First-principles data

crystal; case; method; remark; result
bare ruthenium(0001); "reaction C3H7O* + H2 → iPrOH + H* at a full inhibitor layer of isopropanol (bound by iPrOH → C3H7O* + ½ H2; 3.8 per nm²), 1.57 nm² cell"; RPBE//r²SCAN+rVV10; "r2SCAN+rVV10 missed its lab check on layers' densities and losses; a lower path may exist"; transition-state energy (relative to the separated reactants) 0.44 eV
bare W(110); "MoCl5 adsorbed on a full inhibitor layer of phenol (bound by phenol → C6H5O* + ½ H2; 2.7 per nm²), 1.48 nm² cell"; optB88-vdW//r²SCAN+rVV10; not checked against measurements; molecular adsorption energy (negative if bound) -1.89 eV
bare molybdenum(110); "reaction [C8H17S]* + MoO2Cl2 → Cl* + [C8H17S]MoO2Cl at a full inhibitor layer of 1-octanethiol (bound by OctSH → C8H17S* + ½ H2; 5.9 per nm²), less one molecule per cell,, 1.54 nm² cell"; r²SCAN+rVV10; "not checked against measurements; the reference layer relaxed to a lower form; the top may be a constrained point on the way into the layer"; transition-state energy (relative to the separated reactants) -0.07 eV
amorphous HfO2 with 6.7 OH per nm²; reaction O-H* + acetone → O-(acetone·H)*, 1.19 nm² cell; r²SCAN+rVV10; "includes a surface proton's move; one patch of a glass that a learned potential made"; "length of the new H-O bond in the product 0.99 Å; length of the new C-O bond in the product 1.47 Å"
a-SiO₂ (4.1 OH/nm²); "bis(1-dimethylamino-2-propoxo)copper adsorbed on a full inhibitor layer of (dimethylamino)trimethylsilane (bound by SiMe3(NMe2) + H* → SiC3H9* + C2H7N; 2.8 per nm²), less one molecule per cell,, 1.45 nm² cell"; HSE06-D3(BJ)//r²SCAN+rVV10; "not checked against measurements; one patch of a glass that a learned potential made; the slab has a lower form"; molecular adsorption energy (negative if bound) -1.13 eV
TiN (100), bare; "reaction Ru(chd)(CO)3 → C9H7O3Ru* + H* (by C-H scission, on the surface's metal atoms; Ru(chd)(CO)3 = tricarbonyl(1,3-cyclohexadiene)ruthenium) at a full inhibitor layer of aniline (bound by aniline → C6H6N* + ½ H2; 4.5 per nm²), less one molecule per cell,, 1.78 nm² cell, gas at 10 Pa"; transition-state theory on optB88-vdW//r²SCAN+rVV10; "not checked against measurements; assumes that the H is carried off; from a constrained structure, not a true saddle; other bonds change too; with estimated vibrations"; "log10 of the net rate per site in s⁻¹, ignoring competing reactions (150 °C) -19.7; log10 of the net rate per site in s⁻¹, ignoring competing reactions (250 °C) -16.3; log10 of the net rate per site in s⁻¹, ignoring competing reactions (350 °C) -14.0"
amorphous Si3N4 with 4.3 NH2 and 4.3 NH per nm², carrying the product of N-H* + Ru(cymene)(chd) → N-Ru(cymene)(chd·H)*; reaction Ru(cymene)(chd·H)* + H2 → Ru(chd·H)(H2)* + cymene (with the co-reactant's H-H bond parted), 1.16 nm² cell; ωB97M-V//r²SCAN+rVV10; "not checked against measurements; its edge-sharing tetrahedra may be unusually reactive; one patch of a glass that a learned potential made; the reference surface relaxed to a lower form; the slab has a lower form; the surface rearranged as it relaxed"; "reaction energy (from the separated reactants to the adsorbed products) -0.51 eV; reaction energy (from the separated reactants to the separated products) 0.38 eV; desorption energy of the gaseous product 0.89 eV"
amorphous MoO₃ with 4.1 OH/nm² (model of the native oxide on Mo); "MoCl5 adsorbed on a full inhibitor layer of (dimethylamino)trimethylsilane (bound by SiMe3(NMe2) + H* → SiC3H9* + C2H7N; 2.7 per nm²), 1.46 nm² cell"; r²SCAN+rVV10; "not checked against measurements; a surface atom is drawn up, over an unknown barrier; one patch of a glass that a learned potential made"; molecular adsorption energy (negative if bound) -0.71 eV
θ-TaN(0001) with 1 ML NH on the next-layer N sites; reaction N-H* + Ru(EtCp)2 → N-Ru(EtCp)* + EtCpH (Ru(EtCp)2 = bis(ethylcyclopentadienyl)ruthenium), 0.89 nm² cell; optB88-vdW//r²SCAN+rVV10; "not checked against measurements; its electronic state is in doubt"; "reaction energy (from the separated reactants to the adsorbed products) 0.44 eV; reaction energy (from the separated reactants to the separated products) 1.32 eV; reaction energy (from the separated reactants to the separated products, with the surface annealed) 0.97 eV; desorption energy of the gaseous product 0.89 eV"
bare Cu(111); "reaction HfI4 → HfI3* + I* at a full inhibitor layer of butylphosphonic acid (bound by BuPO3H2 → PC4H10O3* + ½ H2; 5.4 per nm²), 1.48 nm² cell"; r²SCAN+rVV10; "not checked against measurements; a higher saddle may lie on the way; a surface atom is drawn up, over an unknown barrier; an inhibitor lifts off the surface, over an unknown barrier; an unconfirmed saddle; includes a rearrangement of the surface; the inhibitors move aside, over an unknown barrier"; "transition-state energy (relative to the separated reactants) 0.26 eV; activation barrier (from the adsorbed state) 0.63 eV; shift of the transition-state energy by the inhibitor (inhibited less uninhibited surface, each at its best site) 2.88 eV"
wurtzite CoO(0001) with 5.7 bridging OH per nm² (a model of cobalt's native oxide); "reaction Ru(tmm)(CO)3 → C7H5O3Ru* + H* (by C-H scission, and then H2O leaves to the gas; Ru(tmm)(CO)3 = tricarbonyl(trimethylenemethane)ruthenium) at a full inhibitor layer of (dimethylamino)trimethylsilane (bound by SiMe3(NMe2) + H* → SiC3H9* + C2H7N; 2.8 per nm²), less one molecule per cell,, 1.40 nm² cell, gas at 10 Pa"; transition-state theory on r²SCAN+rVV10; "not checked against measurements; with estimated vibrations"; "log10 of the net rate per site in s⁻¹, ignoring competing reactions (150 °C) -7.3; log10 of the net rate per site in s⁻¹, ignoring competing reactions (250 °C) -5.5; log10 of the net rate per site in s⁻¹, ignoring competing reactions (350 °C) -4.6"
Ge(100)-(2×1):H with one H per dimer atom; reaction Ge-H* + MoO2Cl2 → Ge-(MoO2Cl2·H)*, 1.28 nm² cell; r²SCAN+rVV10; not checked against measurements; reaction energy (from the separated reactants to the adsorbed products) -0.21 eV